Simulation summary

formula & symmetry & case & method & result \\
\hline
BaYSe2F & P4/mmm & - & r²SCAN & cell length a 5.588 Å; unit-cell parameter c 4.355 Å \\
c-Zr3N4 & I-43d & Ru substituting for Zr, 1 in 12 & r²SCAN & cell length a 6.774 Å; average distance from the dopant site to its 8 nearest neighbors 2.323 Å; volume change per atom -0.159 % \\
Ta2RuRhGaAl & Amm2 & - & r²SCAN & cell length a 5.332 Å; unit cell dimension b 4.436 Å; unit-cell parameter c 7.672 Å; theoretical density 12.13 g/cc; average nearest-neighbor distance 2.577 Å; mean nearest-neighbour (NN) distance of rhodium for a coordination number of 11 2.763 Å \\
PbCd3S4 & Pm & As incorporated on the S sublattice (As_{S}) (next to 3 Cd), on 1 of 16 sublattice sites & r²SCAN & cell length a 6.989 Å; unit cell dimension b 4.280 Å; unit-cell parameter c 7.338 Å; average distance from the dopant site to its 3 nearest neighbors 2.619 Å; volume change per atom 0.912 % \\
ScCuZnAl & F-43m & Mn incorporated on the Sc sublattice (Mn_{Sc}), on 1 of 8 sublattice sites & PBEsol & cell length a 6.192 Å; average distance from the dopant site to its 8 nearest neighbors 2.561 Å; volume change per atom -1.149 % \\
Ta5Ti3C8 & R3m & Nb incorporated on the Ta sublattice (Nb_{Ta}) (site 3 of 5), 20% Nb substitution & r²SCAN & cell length a 3.128 Å; unit-cell parameter c 61.12 Å; average distance from the dopant site to its 6 nearest neighbors 2.229 Å; volume change per atom 0.156 % \\
Ga2SeS & - & N substituting for S in a sheet, 1 in 8 & HSE06 & cell length a 3.669 Å; unit cell dimension b 6.347 Å; geometric thickness (center to center of the outermost atoms) 4.850 Å; average distance from the dopant site to its 3 nearest neighbors 1.941 Å; change in the in-plane area per atom -1.523 % \\
MgNi2 & Fd-3m & Mn incorporated on the Ni sublattice (Mn_{Ni}), on 1 of 16 sublattice sites & PBEsol & cell length a 6.750 Å; average distance from the dopant site to its 6 nearest neighbors 2.359 Å; volume change per atom 0.940 % \\